[r2SCAN] interfacial S at coincident Cu(111)/Ru(0001), substituting on the most compressed Cu site, one solute atom per 0.72 nm², matched at 13:12 surface cells, rotated by 16.1°, Ru strained by -2.7% and -2.7% (remark: not checked against measurements; an idealized interface, with no sites tried inside the Ru): E_seg relative to a substitutional site in bulk Cu (negative if bound) = 0.01 eV